DFT results

When an O atom (bonded to 3 Zn; to 1 In and 3 Zn without the defect; 2.14 Å from the defect) at interstitial H (charge -1; as a hydroxyl; nearest metals In at 2.6 Å, Zn at 2.7 Å, In at 2.7 Å, Zn at 2.9 Å and Zn at 2.9 Å) in amorphous In-Zn oxide (In:Zn = 1:3) is calculated with HSE06 on r2SCAN geometries (remark: such values missed their lab check; a learned potential made the glass; it may ionize in a larger cell; metals trap two of the electrons, and in HSE06 such forms are almost never as stable as charge +1; includes a lasting rearrangement of the glass; the sign means little, as η is near 1), the C_Q (e²qQ/h) of ¹⁷O is -3.21 MHz. When an O atom (bonded to 1 In and 2 Ga; 2.54 Å from the defect) at an O vacancy (charge 0; the missing O was bonded to 3 In and 1 Ga; nearest metals In at 1.7 Å, In at 2.0 Å, In at 2.4 Å, Ga at 2.4 Å and Ga at 3.4 Å) in amorphous ternary oxide containing indium and gallium in a mole ratio of 1 to 1 is calculated with LAK on r2SCAN geometries (remark: such values missed their lab check; a learned potential made the glass), the C_Q (e²qQ/h) of ¹⁷O is 5.87 MHz. When an O atom (bonded to 1 In and 2 Ga; 2.30 Å from the defect) at interstitial H (charge -1; as a hydroxyl; nearest metals Ga at 2.6 Å, Ga at 2.6 Å, Ga at 2.8 Å, Ga at 2.8 Å and In at 3.0 Å) in amorphous ternary oxide containing indium and gallium in a mole ratio of 1 to 5 is calculated with r2SCAN meta-GGA (remark: such values missed their lab check; a learned potential made the glass; the structure isn't a minimum in HSE06; metals trap two of the electrons, and in HSE06 such forms are almost never as stable as charge +1; includes a lasting rearrangement of the glass), the C_Q (e²qQ/h) of ¹⁷O is 5.86 MHz and the quadrupolar asymmetry parameter ηQ is 0.71. We ran HSE06 on r2SCAN geometries on an O atom (bonded to 2 In and 1 Ga at 1.82 to 2.17 Å) in amorphous indium gallium zinc oxide with an atomic ratio of In:Ga:Zn = 3:2:1 (melt-quench model no. 4, without defects) (remark: such values missed their lab check; a learned potential made the glass) and found that its C_Q (e²qQ/h) of ¹⁷O is 3.52 MHz. When an O atom (bonded to 2 In and 2 Ga; to 2 In and 1 Ga without the defect; 3.46 Å from the defect) at an O vacancy holding two H (charge +2; as one H on metal and a hydroxyl; the missing O was bonded to 2 Ga and 1 Zn; nearest metals Ga at 1.8 Å, Ga at 1.9 Å, Zn at 2.6 Å, Ga at 2.9 Å and Ga at 3.7 Å) in amorphous indium gallium zinc oxide with an atomic ratio of In:Ga:Zn = 1:4:1 is calculated with HSE06 on r2SCAN geometries (remark: such values missed their lab check; a learned potential made the glass), the C_Q (e²qQ/h) of ¹⁷O is -2.08 MHz. We ran LAK on r2SCAN geometries on an O atom (neighbours Ga at 1.88 Å (which has 4 O), Zn at 1.93 Å (4 O), Zn at 2.09 Å (4 O), Zn at 2.10 Å (4 O); 1.54 Å from the defect) at an O vacancy (charge +2; the missing O was bonded to 1 Ga and 3 Zn; nearest metals Zn at 1.8 Å, Zn at 2.1 Å, Zn at 2.3 Å, Ga at 2.5 Å and Zn at 3.2 Å) in amorphous Ga-Zn oxide (Ga:Zn = 1:5) (remark: such values missed their lab check; a learned potential made the glass) and found that its C_Q (e²qQ/h) of ¹⁷O is -2.99 MHz and its quadrupolar asymmetry parameter ηQ is 0.34. When an O atom (bonded to 4 In; 3.16 Å from the defect) at interstitial H (charge -1; as H on metal; nearest metals In at 1.8 Å, In at 2.0 Å, Zn at 2.5 Å, Zn at 2.7 Å and In at 2.9 Å) in amorphous indium gallium zinc oxide with an atomic ratio of In:Ga:Zn = 5:1:3 is calculated with HSE06 on r2SCAN geometries (remark: such values missed their lab check; a learned potential made the glass; usually not the lowest form at this charge), the C_Q (e²qQ/h) of ¹⁷O is -1.51 MHz. We ran HSE06 on r2SCAN geometries on an O atom (bonded to 1 In, 2 Ga and 1 Zn; 3.53 Å from the defect) at interstitial H (charge -1; as a hydroxyl; nearest metals Ga at 2.5 Å, In at 2.7 Å, In at 2.8 Å, In at 3.0 Å and Ga at 3.0 Å) in amorphous In-Ga-Zn oxide (In:Ga:Zn = 2:3:1) (remark: such values missed their lab check; a learned potential made the glass; it may ionize in a larger cell; metals trap two of the electrons, and in HSE06 such forms are almost never as stable as charge +1) and found that its C_Q (e²qQ/h) of ¹⁷O is -3.46 MHz. We ran HSE06 on r2SCAN geometries on an O atom (bonded to 1 In and 2 Ga; 3.56 Å from the defect) at an O vacancy (charge 0; the missing O was bonded to 1 In and 2 Ga; nearest metals Ga at 1.2 Å, In at 2.2 Å, Ga at 2.6 Å, Ga at 2.8 Å and Ga at 3.5 Å) in amorphous ternary oxide containing indium and gallium in a mole ratio of 1 to 2 (remark: such values missed their lab check; a learned potential made the glass; the sign means little, as η is near 1) and found that its C_Q (e²qQ/h) of ¹⁷O is 2.25 MHz. When an O atom (bonded to 4 Ga at 1.91 to 2.28 Å) in amorphous Ga2O3 (a-Ga2O3) (melt-quench model no. 6, without defects) is calculated with HSE06 on r2SCAN geometries (remark: such values missed their lab check; a learned potential made the glass), the C_Q (e²qQ/h) of ¹⁷O is 3.98 MHz. When an O atom (bonded to 2 In, 1 Ga and 1 Zn; 3.00 Å from the defect) at an O vacancy holding two H (charge +2; as one H on metal and a hydroxyl; the missing O was bonded to 1 In, 2 Ga and 1 Zn; nearest metals Ga at 1.7 Å, Zn at 2.0 Å, In at 2.2 Å, Ga at 2.9 Å and In at 3.8 Å) in amorphous indium gallium zinc oxide with an atomic ratio of In:Ga:Zn = 2:1:1 is calculated with HSE06 on r2SCAN geometries (remark: such values missed their lab check; a learned potential made the glass; the sign means little, as η is near 1), the C_Q (e²qQ/h) of ¹⁷O is -2.65 MHz. We ran LAK on r2SCAN geometries on an O atom (bonded to 2 Ga and 1 Zn; 3.64 Å from the defect) at an O vacancy (charge 0; the missing O was bonded to 2 Ga and 1 Zn; nearest metals Ga at 1.5 Å, Ga at 1.6 Å, Zn at 2.3 Å, Zn at 3.3 Å and Ga at 3.6 Å) in amorphous ternary oxide containing gallium and zinc in a mole ratio of 1 to 1 (remark: such values missed their lab check; a learned potential made the glass) and found that its C_Q (e²qQ/h) of ¹⁷O is -4.60 MHz. We ran LAK on r2SCAN geometries on an O atom (bonded to 3 In; 2.90 Å from the defect) at interstitial H (charge -1; as H on metal; nearest metals In at 1.9 Å, In at 1.9 Å, In at 3.2 Å, In at 3.2 Å and In at 3.5 Å) in amorphous In-Zn oxide (In:Zn = 5:1) (remark: such values missed their lab check; a learned potential made the glass; usually not the lowest form at this charge; includes a lasting rearrangement of the glass) and found that its C_Q (e²qQ/h) of ¹⁷O is 2.66 MHz. We ran r2SCAN meta-GGA on an O atom (bonded to 1 Ga and 3 Zn; 3.92 Å from the defect) at interstitial H (charge +1; as a hydroxyl; nearest metals Zn at 2.4 Å, In at 2.5 Å, Zn at 2.6 Å, Ga at 2.8 Å and Zn at 3.5 Å) in amorphous In-Ga-Zn oxide (In:Ga:Zn = 1:3:2) (remark: such values missed their lab check; a learned potential made the glass) and found that its C_Q (e²qQ/h) of ¹⁷O is -2.83 MHz and its quadrupolar asymmetry parameter ηQ is 0.71. We ran LAK on r2SCAN geometries on an O atom (bonded to 3 Ga; 3.00 Å from the defect) at an O vacancy (charge 0; the missing O was bonded to 3 Ga; nearest metals Ga at 1.5 Å, Ga at 1.6 Å, Ga at 2.1 Å, Ga at 3.6 Å and Ga at 3.7 Å) in amorphous ternary oxide containing gallium and zinc in a mole ratio of 5 to 1 (remark: such values missed their lab check; a learned potential made the glass) and found that its C_Q (e²qQ/h) of ¹⁷O is 5.82 MHz. When an O atom (bonded to 2 In and 2 Ga at 1.97 to 2.18 Å) in amorphous ternary oxide containing indium and gallium in a mole ratio of 2 to 1 (melt-quench model no. 3, without defects) is calculated with r2SCAN meta-GGA (remark: such values missed their lab check; a learned potential made the glass), the C_Q (e²qQ/h) of ¹⁷O is -2.11 MHz and the quadrupolar asymmetry parameter ηQ is 0.34. When an O atom (bonded to 3 Ga; 3.80 Å from the defect) at interstitial H (charge +1; as a hydroxyl; nearest metals Ga at 2.2 Å, Ga at 2.4 Å, Ga at 2.6 Å, Ga at 3.1 Å and Zn at 3.3 Å) in amorphous ternary oxide containing gallium and zinc in a mole ratio of 2 to 1 is calculated with LAK on r2SCAN geometries (remark: such values missed their lab check; a learned potential made the glass), the C_Q (e²qQ/h) of ¹⁷O is 5.58 MHz. When an O atom (neighbours Zn at 1.94 Å (which has 3 O), Zn at 2.00 Å (4 O), In at 2.21 Å (6 O), In at 2.25 Å (6 O); 2.89 Å from the defect) at an O vacancy holding two H (charge 0; as two H on metals; the missing O was bonded to 3 In; nearest metals In at 1.9 Å, In at 2.3 Å, In at 2.4 Å, Zn at 3.2 Å and Zn at 3.3 Å) in amorphous ternary oxide containing indium and zinc in a mole ratio of 1 to 1 is calculated with r2SCAN meta-GGA (remark: such values missed their lab check; a learned potential made the glass; includes a lasting rearrangement of the glass), the C_Q (e²qQ/h) of ¹⁷O is 1.40 MHz and the quadrupolar asymmetry parameter ηQ is 0.77. We ran r2SCAN meta-GGA on an O atom (bonded to 1 In and 3 Zn; 2.63 Å from the defect) at an O vacancy with one H 2.1 Å away (charge -1; as H on metal; the missing O was bonded to 2 In and 2 Zn; the metals nearest to the vacant site are In at 1.4 Å, Zn at 2.2 Å, Zn at 2.6 Å, Zn at 2.7 Å and In at 2.7 Å) in amorphous indium gallium zinc oxide with an atomic ratio of In:Ga:Zn = 5:1:6 (remark: such values missed their lab check; a learned potential made the glass; the structure isn't a minimum in HSE06; it may ionize in a larger cell; metals trap two of the electrons, and in HSE06 such forms are almost never as stable as charge +1) and found that its C_Q (e²qQ/h) of ¹⁷O is -1.45 MHz and its quadrupolar asymmetry parameter ηQ is 0.76. When an O atom (bonded to 1 In and 3 Zn; 3.49 Å from the defect) at interstitial H (charge +1; as a hydroxyl; nearest metals Zn at 2.3 Å, Zn at 2.4 Å, Ga at 2.8 Å, Zn at 3.1 Å and Ga at 3.2 Å) in amorphous indium gallium zinc oxide with an atomic ratio of In:Ga:Zn = 1:1:2 is calculated with HSE06 on r2SCAN geometries (remark: such values missed their lab check; a learned potential made the glass), the C_Q (e²qQ/h) of ¹⁷O is 2.26 MHz. We ran r2SCAN meta-GGA on an O atom (bonded to 1 Ga and 2 Zn; 3.19 Å from the defect) at interstitial H (charge +1; as a hydroxyl; nearest metals Ga at 2.2 Å, Ga at 2.4 Å, Zn at 2.5 Å, Zn at 2.7 Å and Zn at 2.9 Å) in amorphous ternary oxide containing gallium and zinc in a mole ratio of 1 to 2 (remark: such values missed their lab check; a learned potential made the glass) and found that its C_Q (e²qQ/h) of ¹⁷O is 4.08 MHz and its quadrupolar asymmetry parameter ηQ is 0.36. We ran LAK on r2SCAN geometries on an O atom (bonded to 1 In and 2 Ga; 2.88 Å from the defect) at an O vacancy holding two H (charge +2; as one H on metal and a hydroxyl; the missing O was bonded to 2 Ga and 1 Zn; nearest metals Ga at 1.7 Å, Zn at 2.1 Å, Ga at 2.9 Å, Ga at 3.1 Å and Zn at 3.3 Å) in amorphous In-Ga-Zn oxide (In:Ga:Zn = 1:2:1) (remark: such values missed their lab check; a learned potential made the glass; includes a lasting rearrangement of the glass) and found that its C_Q (e²qQ/h) of ¹⁷O is 5.54 MHz. When an O atom (bonded to 4 In; 3.44 Å from the defect) at an O vacancy (charge 0; the missing O was bonded to 3 In and 1 Ga; nearest metals In at 1.8 Å, In at 2.0 Å, Ga at 2.1 Å, In at 2.7 Å and Ga at 3.7 Å) in amorphous ternary oxide containing indium and gallium in a mole ratio of 3 to 1 is calculated with LAK on r2SCAN geometries (remark: such values missed their lab check; a learned potential made the glass; it may ionize in a larger cell), the C_Q (e²qQ/h) of ¹⁷O is -3.19 MHz. We ran HSE06 on r2SCAN geometries on an O atom (bonded to 1 In, 1 Ga and 1 Zn at 1.82 to 2.15 Å) in a-InGaZnO4 obtained at a quenching rate of 3 K ps⁻¹ (melt-quench model no. 6, without defects) (remark: such values missed their lab check; a learned potential made the glass) and found that its C_Q (e²qQ/h) of ¹⁷O is 3.55 MHz.